[PET-OMat-S (machine-learned potential)] Ru3Co2Si5 in R-3m: formation energy = -0.45 eV per atom
[r2SCAN] Ti2MoCo6Ni3 in R3m: formation energy = -0.13 eV per atom
[WC] zinc iron oxide (ZnFe2O4) in I41/amd (remark: doubtful: it includes the strain energy of another functional's geometry): formation energy = -1.26 eV per atom [experiment: ZnFe2O4 (Fd-3m): formation enthalpy -1.733 eV/atom (298 K)]
[HSE06] Ga3Al2N2P3 in Cm (remark: doubtful: it includes the strain energy of another functional's geometry): formation energy = -0.55 eV per atom
[AM05] MgCuZn2Se4 in I-42m (remark: doubtful: it includes the strain energy of another functional's geometry): formation energy = -0.59 eV per atom
[r²SCAN+rVV10] Pb4SnS5 in R-3m (remark: doubtful: it includes the strain energy of another functional's geometry): formation energy = -0.69 eV per atom
[r2SCAN] ordered Mg0.8Zn0.2Se in R3m: formation energy = -1.34 eV per atom
[r²SCAN-L] TaNb2WSe8 in P-6m2 (remark: doubtful: it includes the strain energy of another functional's geometry): formation energy = -0.82 eV per atom
[PET-OMat-S (machine-learned potential)] TiNi6Si in P4/mmm: formation energy = -0.46 eV per atom
[SevenNet-0+D3(BJ) (machine-learned potential)] tetragonal CHN in I4mm: formation energy = 0.23 eV per atom
[r2SCAN] In2NP in P3m1: formation energy = -0.07 eV per atom
[optB88-vdW] 1T-TaTe2 in P-3m1: formation energy = -0.30 eV per atom
[PET-OMat-S (machine-learned potential)] CrMo7 in P4/mmm: formation energy = 0.04 eV per atom
[PBEsol] NiPt2Al4 in C2/m: formation energy = -0.63 eV per atom
[PBEsol] Ba3Ta2CrO9 in P-3m1: formation energy = -2.92 eV per atom
[BEEF-vdW] TaTiW2Co8 in P3m1: formation energy = -0.06 eV per atom
[PBEsol] CsCdAs3O6 in R3: formation energy = -1.31 eV per atom
[TPSS] TiAgB in P-3m1 (remark: doubtful: it includes the strain energy of another functional's geometry): formation energy = -0.51 eV per atom
[r2SCAN] ScWRu in Imma (remark: doubtful: it includes the strain energy of another functional's geometry): formation energy = -0.25 eV per atom
[RPA@r²SCAN] ZrTiW2C3 in Cm: formation energy = -0.54 eV per atom
[r2SCAN] MgCd5Te6 in P3m1: formation energy = -0.64 eV per atom
[LDA] Ta2MnOs in P4/mmm (remark: doubtful: it includes the strain energy of another functional's geometry): formation energy = -0.24 eV per atom
[LDA] ordered MnAl0.5In0.5 in P4/mmm: formation energy = 0.14 eV per atom
[HSE06] VPd6Au2 in C2/m (remark: doubtful): formation energy = -0.29 eV per atom